Computed values

1. CsNaPH [#156]: DD-r2SCANH calculated smallest direct gap 2.801 eV
2. Al5PAs3Sb [#160]: GFN1-xTB (tight binding) atomic volume 22.3 Å^3/atom